{"compound": "TiO", "space_group": "P1", "method": "r2SCAN+U", "Pugh's ductility index (B/G)": 1.54, "longitudinal speed of sound [km s⁻¹]": 7.57, "transverse speed of sound [km s⁻¹]": 4.46, "average acoustic velocity [km s⁻¹]": 4.95, "Debye temp. [K]": 661, "lower limit of lattice thermal conductivity [W m-1 K-1]": 1.9, "observed": "TiO (cubic, Fm-3m): Debye temperature = 612 K"}
{"compound": "intermetallic PdCu4Ag", "space_group": "F-43m", "method": "r2SCAN", "remark": "metallic, and in good metals electrons carry most of the heat", "Pugh's ductility index (B/G)": 2.75, "longitudinal speed of sound [km s⁻¹]": 4.71, "transverse speed of sound [km s⁻¹]": 2.33, "average acoustic velocity [km s⁻¹]": 2.62, "Debye temp. [K]": 331, "lower limit of lattice thermal conductivity [W m-1 K-1]": 0.94}
{"compound": "intermetallic Y2Mg3In", "space_group": "Fmmm", "method": "r2SCAN", "remark": "metallic, and in good metals electrons carry most of the heat", "Pugh's ductility index (B/G)": 1.39, "longitudinal speed of sound [km s⁻¹]": 4.94, "transverse speed of sound [km s⁻¹]": 2.99, "average acoustic velocity [km s⁻¹]": 3.30, "Debye temp. [K]": 333, "lower limit of lattice thermal conductivity [W m-1 K-1]": 0.69}
{"compound": "Mg3AuAl3Ge2 (magnesium gold aluminum germanide)", "space_group": "P-62m", "method": "r2SCAN", "remark": "metallic, and in good metals electrons carry most of the heat", "Pugh's ductility index (B/G)": 1.75, "longitudinal speed of sound [km s⁻¹]": 5.35, "transverse speed of sound [km s⁻¹]": 3.05, "average acoustic velocity [km s⁻¹]": 3.39, "Debye temp. [K]": 385, "lower limit of lattice thermal conductivity [W m-1 K-1]": 0.93}
{"compound": "NdHo3S6 (neodymium holmium sulfide)", "space_group": "P21/m", "method": "r2SCAN", "Pugh's ductility index (B/G)": 2.10, "longitudinal speed of sound [km s⁻¹]": 4.67, "transverse speed of sound [km s⁻¹]": 2.52, "average acoustic velocity [km s⁻¹]": 2.81, "Debye temp. [K]": 293, "lower limit of lattice thermal conductivity [W m-1 K-1]": 0.66}
{"compound": "SrMgPdCu", "space_group": "R3m", "method": "r2SCAN", "remark": "metallic, and in good metals electrons carry most of the heat", "Pugh's ductility index (B/G)": 1.98, "longitudinal speed of sound [km s⁻¹]": 3.91, "transverse speed of sound [km s⁻¹]": 2.15, "average acoustic velocity [km s⁻¹]": 2.39, "Debye temp. [K]": 250, "lower limit of lattice thermal conductivity [W m-1 K-1]": 0.56}
{"compound": "intermetallic Pd5Cu2Bi", "space_group": "I4/mmm", "method": "r2SCAN", "remark": "metallic, and in good metals electrons carry most of the heat", "Pugh's ductility index (B/G)": 3.71, "longitudinal speed of sound [km s⁻¹]": 4.22, "transverse speed of sound [km s⁻¹]": 1.88, "average acoustic velocity [km s⁻¹]": 2.12, "Debye temp. [K]": 255, "lower limit of lattice thermal conductivity [W m-1 K-1]": 0.72}
{"compound": "intermetallic La2MgAg4Ga3", "space_group": "P-4m2", "method": "r2SCAN", "remark": "metallic, and in good metals electrons carry most of the heat", "Pugh's ductility index (B/G)": 3.70, "longitudinal speed of sound [km s⁻¹]": 3.73, "transverse speed of sound [km s⁻¹]": 1.66, "average acoustic velocity [km s⁻¹]": 1.88, "Debye temp. [K]": 200, "lower limit of lattice thermal conductivity [W m-1 K-1]": 0.50}
{"compound": "Ca3Si2O7", "space_group": "P21/c", "method": "r2SCAN", "Pugh's ductility index (B/G)": 1.93, "longitudinal speed of sound [km s⁻¹]": 7.26, "transverse speed of sound [km s⁻¹]": 4.02, "average acoustic velocity [km s⁻¹]": 4.47, "Debye temp. [K]": 561, "lower limit of lattice thermal conductivity [W m-1 K-1]": 1.5}
{"compound": "Zr8Co2Ni", "space_group": "C2/m", "method": "r2SCAN", "remark": "metallic, and in good metals electrons carry most of the heat", "Pugh's ductility index (B/G)": 2.97, "longitudinal speed of sound [km s⁻¹]": 4.75, "transverse speed of sound [km s⁻¹]": 2.29, "average acoustic velocity [km s⁻¹]": 2.58, "Debye temp. [K]": 285, "lower limit of lattice thermal conductivity [W m-1 K-1]": 0.72}
{"compound": "CoCrF6 (cobalt chromium fluoride)", "space_group": "P-1", "method": "r2SCAN+U", "Pugh's ductility index (B/G)": 1.01, "longitudinal speed of sound [km s⁻¹]": 5.05, "transverse speed of sound [km s⁻¹]": 3.30, "average acoustic velocity [km s⁻¹]": 3.62, "Debye temp. [K]": 476, "lower limit of lattice thermal conductivity [W m-1 K-1]": 1.3}
{"compound": "Zr3TiSb2P2", "space_group": "P3m1", "method": "r2SCAN", "remark": "metallic, and in good metals electrons carry most of the heat", "Pugh's ductility index (B/G)": 1.66, "longitudinal speed of sound [km s⁻¹]": 5.84, "transverse speed of sound [km s⁻¹]": 3.38, "average acoustic velocity [km s⁻¹]": 3.75, "Debye temp. [K]": 408, "lower limit of lattice thermal conductivity [W m-1 K-1]": 0.94}
{"compound": "intermetallic ZrRhIrGa", "space_group": "I-4m2", "method": "r2SCAN", "remark": "metallic, and in good metals electrons carry most of the heat", "Pugh's ductility index (B/G)": 2.58, "longitudinal speed of sound [km s⁻¹]": 5.15, "transverse speed of sound [km s⁻¹]": 2.60, "average acoustic velocity [km s⁻¹]": 2.92, "Debye temp. [K]": 347, "lower limit of lattice thermal conductivity [W m-1 K-1]": 0.92}
{"compound": "Mn6Ga2C (manganese gallium carbide)", "space_group": "P4/mmm", "method": "r2SCAN", "remark": "metallic, and in good metals electrons carry most of the heat", "Pugh's ductility index (B/G)": 1.50, "longitudinal speed of sound [km s⁻¹]": 5.32, "transverse speed of sound [km s⁻¹]": 3.16, "average acoustic velocity [km s⁻¹]": 3.50, "Debye temp. [K]": 440, "lower limit of lattice thermal conductivity [W m-1 K-1]": 1.2}
{"compound": "intermetallic Ca2Ag3Zn2", "space_group": "C2/m", "method": "r2SCAN", "remark": "metallic, and in good metals electrons carry most of the heat", "Pugh's ductility index (B/G)": 2.43, "longitudinal speed of sound [km s⁻¹]": 3.79, "transverse speed of sound [km s⁻¹]": 1.95, "average acoustic velocity [km s⁻¹]": 2.19, "Debye temp. [K]": 236, "lower limit of lattice thermal conductivity [W m-1 K-1]": 0.56}
{"compound": "Sr2ScPt7P3", "space_group": "I-4m2", "method": "r2SCAN", "remark": "metallic, and in good metals electrons carry most of the heat", "Pugh's ductility index (B/G)": 2.51, "longitudinal speed of sound [km s⁻¹]": 4.40, "transverse speed of sound [km s⁻¹]": 2.25, "average acoustic velocity [km s⁻¹]": 2.52, "Debye temp. [K]": 288, "lower limit of lattice thermal conductivity [W m-1 K-1]": 0.73}
{"compound": "alpha-Li4ZnP2O8", "method": "r2SCAN", "Pugh's ductility index (B/G)": 1.76, "longitudinal speed of sound [km s⁻¹]": 6.28, "transverse speed of sound [km s⁻¹]": 3.57, "average acoustic velocity [km s⁻¹]": 3.97, "Debye temp. [K]": 535, "lower limit of lattice thermal conductivity [W m-1 K-1]": 1.5}
{"compound": "Mg8Sn3Si (magnesium tin silicide)", "space_group": "Pm-3m", "method": "r2SCAN", "Pugh's ductility index (B/G)": 1.24, "longitudinal speed of sound [km s⁻¹]": 5.57, "transverse speed of sound [km s⁻¹]": 3.48, "average acoustic velocity [km s⁻¹]": 3.83, "Debye temp. [K]": 392, "lower limit of lattice thermal conductivity [W m-1 K-1]": 0.82}
{"compound": "Ti2Co3Si (titanium cobalt silicide)", "space_group": "P63/mmc", "method": "r2SCAN", "remark": "metallic, and in good metals electrons carry most of the heat", "Pugh's ductility index (B/G)": 2.18, "longitudinal speed of sound [km s⁻¹]": 7.08, "transverse speed of sound [km s⁻¹]": 3.78, "average acoustic velocity [km s⁻¹]": 4.22, "Debye temp. [K]": 548, "lower limit of lattice thermal conductivity [W m-1 K-1]": 1.5}
{"compound": "Y2NiAs2 (yttrium nickel arsenide)", "space_group": "P63/mmc", "method": "r2SCAN", "remark": "metallic, and in good metals electrons carry most of the heat", "Pugh's ductility index (B/G)": 1.86, "longitudinal speed of sound [km s⁻¹]": 5.29, "transverse speed of sound [km s⁻¹]": 2.96, "average acoustic velocity [km s⁻¹]": 3.30, "Debye temp. [K]": 358, "lower limit of lattice thermal conductivity [W m-1 K-1]": 0.83}
{"compound": "Zr2FeNiSb2 (zirconium iron nickel antimonide)", "space_group": "I-42d", "method": "r2SCAN", "Pugh's ductility index (B/G)": 1.74, "longitudinal speed of sound [km s⁻¹]": 5.60, "transverse speed of sound [km s⁻¹]": 3.20, "average acoustic velocity [km s⁻¹]": 3.55, "Debye temp. [K]": 398, "lower limit of lattice thermal conductivity [W m-1 K-1]": 0.94}
{"compound": "RbIn5S8", "space_group": "C2/m", "method": "r2SCAN", "Pugh's ductility index (B/G)": 2.68, "longitudinal speed of sound [km s⁻¹]": 3.83, "transverse speed of sound [km s⁻¹]": 1.91, "average acoustic velocity [km s⁻¹]": 2.15, "Debye temp. [K]": 221, "lower limit of lattice thermal conductivity [W m-1 K-1]": 0.51}
{"compound": "intermetallic Y5Ru4Zn", "space_group": "P4/mmm", "method": "r2SCAN", "remark": "metallic, and in good metals electrons carry most of the heat", "Pugh's ductility index (B/G)": 2.30, "longitudinal speed of sound [km s⁻¹]": 4.57, "transverse speed of sound [km s⁻¹]": 2.40, "average acoustic velocity [km s⁻¹]": 2.68, "Debye temp. [K]": 293, "lower limit of lattice thermal conductivity [W m-1 K-1]": 0.70}
{"compound": "LaNiPdSnSb", "space_group": "P4/nmm", "method": "r2SCAN", "remark": "metallic, and in good metals electrons carry most of the heat", "Pugh's ductility index (B/G)": 2.53, "longitudinal speed of sound [km s⁻¹]": 4.31, "transverse speed of sound [km s⁻¹]": 2.19, "average acoustic velocity [km s⁻¹]": 2.46, "Debye temp. [K]": 264, "lower limit of lattice thermal conductivity [W m-1 K-1]": 0.63}